DFT results

We ran harmonic transition-state theory on RPBE//rev-vdW-DF2 on the reaction Ni(CH2CHCH2)(Cp)* → Ni(CH2CHCH2)* + (Cp)* on Al/Ni-terminated NiAl(110) (remark: the saddle is mainly another motion than the bond's breaking) and found that its log10(k$_{rev}$/s⁻¹) at 300 °C, per site at unit coverages is -1.9 and its reactive sticking coefficient at 300 °C (log10) is -20.7.

We ran DFT (PBEsol) on the band of the symmetric Si-C stretch of CH3 bonded to Si (one mode per cell) at the reacting site after the step Si-H* + SiMe3(NMe2) → Si-SiMe3* + HNMe2 on hydrogen-terminated Si$_{0.5}$Ge$_{0.5}$(100) (2×1 reconstruction, one hydrogen atom at each end of every dimer) (slab model with a cell area of 1.2 nm²) (remark: one random arrangement of the alloy; the product may have lower forms) and found that its band position (harmonic approximation) is 613 cm⁻¹.

We ran DLPNO-CCSD(T)/CBS//B3LYP-D4 plus ωB97M-V/SMD solvation with no outer waters on the aqueous equilibrium [VO(OH)3] + H3PO4 + H2O ⇌ [VO2(H2PO4)(H2O)3] (ligand, in any protonation state: phosphate) (remark: not checked against measurements, and ωB97M-V/SMD's mean absolute error on binding constants is 8.1 log units; a large T1 diagnostic) and found that its log_10 K (25 °C) is 4.2.

When the abstraction reaction CoCl$_2$ + CH$_3$ → CoCl + CH$_3$Cl in the gas phase is calculated with ωB97M-V//ωB97X-D3(BJ) (remark: this method missed its lab check on activation energies; the saddle lies below the separated products; part of the path wasn't followed, so the barrier may be higher), the transition-state enthalpy at 298 K (relative to the separated reactants, triplet path) is 8.6 kJ/mol.

When an unsupported 4-cation-layer slab model of the brookite TiO$_2$ (210) surface (orientation given in the axes of a 9.2 × 5.4 × 5.1 Å cell, both faces clean) is calculated with r²SCAN+rVV10 (remark: this method missed its lab check), the percentage change from bulk in the separation of cation layers 1 and 2 (labelled from the surface inwards, mean of upper and lower faces) is -0.4 % and the percentage change from bulk in the separation of cation layers 2 and 3 (labelled from the surface inwards, mean of upper and lower faces) is -0.8 %.

When the gas-phase reaction Hf(iPr)(OMe)3 → HfH(OMe)3 + propene is calculated with PBE0-D3(BJ) (remark: not checked against measurements), the single-step barrier height in enthalpy at 298 K is 144.4 kJ/mol and the S$_{TS}$ − S$_{reactants}$ at 298 K and 1 bar, single step is -16 J/(mol K).

When thermal ALD of Mo on Mo(110) using Mo(C6H6)2 and (CH3)2NNH2 (doses: 10 Pa for 2 s then 100 Pa for 10 s, with 5 s purges) is calculated with a mean-field microkinetic model on optB88-vdW//rev-vdW-DF2 (worse than guessing on published processes) (remark: this model missed its lab check; the model has no sink for the precursor's carbon, so any that stays limits growth; saturation is unsure, as dense layers rebuild the surface; no growth of Mo, with solid C favoured; that may be false, as this functional puts deposition too far uphill), the net number of Mo atoms deposited per unit area per cycle at 100 °C is 0.00 atoms/nm², the net number of Mo atoms deposited per unit area per cycle at 200 °C is 0.00 atoms/nm² and the net number of Mo atoms deposited per unit area per cycle at 300 °C is 0.00 atoms/nm².

When O interstitial in amorphous InGaZnO$_4$ (at a site where it rests at charge 0 as a peroxide ion, with O bonded to Ga at 1.86 Å, Ga at 2.25 Å, and O bonded to Zn at 1.92 Å) is calculated with r2SCAN meta-GGA (remark: a learned potential made the glass; not checked against measurements, and a related check on crystals missed; a single hole may be bound too weakly; one site in one model; includes a lasting rearrangement of the glass), the effective electron correlation energy (U) is 0.34 eV.

We ran rev-vdW-DF2 on an adlayer of NO on Sc/Si-terminated ScSi(010) (axes c < a < b) (1.16 nm² cell) (remark: the surface itself rearranges; at best metastable in rev-vdW-DF2; the program warned about an electronic state; may be far too high, as forms that rebuild the surface were set aside) and found that its work function Φ at 8.6 nm⁻² is 4.18 eV and its average net Bader charge on each adsorbate at 8.6 nm^-2 is -2.03 e.

We ran HSE06 on r²SCAN geometries on a Zn atom (bonded to 5 O; 3.84 Å from the defect) at an O vacancy (charge 0; the missing O was bonded to 3 In; nearest metals In at 2.0 Å, Zn at 2.2 Å, In at 2.4 Å, In at 2.5 Å and In at 2.9 Å) in amorphous 5:1:3 indium-gallium-zinc oxide (remark: such values missed their lab check; a learned potential made the glass; the structure isn't a minimum in HSE06; it may ionize in a larger cell) and found that its nuclear quadrupole coupling constant C_Q of ⁶⁷Zn is 14.5 MHz.

When a C atom (bonded to 3 H and N; 1.9 Å above the adsorbate-free surface's top heavy atom; one of 7 alike) of intact adsorbed Sn(NMe2)4 on (2×2)-O/Ru(0001) (0.25 ML, hcp hollow) (adsorbed at an areal density of 0.99/nm²) is calculated with RPBE ΔSCF on r²SCAN+rVV10 geometries (remark: not checked against measurements; at best metastable, as a reacted form is lower; a bond of the surface opens), the C 1s core-electron binding energy shift (ΔCEBE) relative to C attached to 3 H and one N in gaseous TDMASn, corrected by adding the work function of the surface without adsorbates is -1.43 eV.

When N adsorbed on Si-terminated IrSi(011) (axes b < a < c, 1.3 N atoms/nm², most stable site) is calculated with rev-vdW-DF2, the Δz of N from the topmost clean-surface atoms (positive outward) is 0.60 Å, the N–Si NN distance is 1.76 Å, the N–Ir NN distance is 2.02 Å and the Bader charge on N is -1.24 e.

We ran PBEsol ΔSCF on r²SCAN+rVV10 geometries on a surface O atom (bonded to 2 Hf, and to Hf of the adsorbate; 0.6 Å below the adsorbate-free surface's top heavy atom) beside intact adsorbed HfI4 on OH-terminated m-HfO$_2$($\bar{1}$11) (terminal OH: 2.3 nm⁻², bridging OH: 2.3 nm⁻²) (adsorbed at an areal density of 0.76/nm²) (remark: its lab check passed, but had no case like this; at best metastable, as a reacted form is lower; a bond of the surface opens) and found that its oxygen 1s ionisation energy referred to the adsorbate-free surface's vacuum level after calibration against a single measured line is 535.94 eV and its ΔE$_B$(O 1s) relative to the substrate line is 0.59 eV.

When subsurface interstitial N under the Rh(110) surface (1.6 N atoms/nm², most stable site 2.15 to 4.3 Å deep) is calculated with RPBE on rescaled rev-vdW-DF2 geometries (remark: the same calculation in rev-vdW-DF2 missed its lab check on pure metals), the N absorption energy E$_{abs}$ referenced to gas-phase NH$_3$ − 3/2 H$_2$ (negative values are exothermic) is 2.91 eV and the energy with respect to surface-adsorbed N is 2.04 eV.

When a Sn atom (in C6H18N3Sn; bonded to 3 N, and to Si of the surface) of the adsorbed product of the step Si-H* + Sn(NMe2)4 → Si-Sn(NMe2)3* + HNMe2 on H/Si(100)-(2×1) (1 ML, one H per dimer atom) (adsorbed at an areal density of 0.85/nm²) is calculated with HSE06 ΔSCF on r²SCAN+rVV10 geometries (remark: its lab check passed, but had no case like this; its calibration, in a metal, may not carry over; the product may have lower forms), the tin 3d5/2 ionisation energy referred to the adsorbate-free surface's vacuum level after calibration against a single measured line is 490.23 eV.

When Ca$_7$Tl$_3$N$_2$ (No. 65) (r2SCAN-relaxed structure, c < a < b) is calculated with LAK, the specific Sharvin conductance, (111) plane is 0.399 ×10¹⁵ S/m².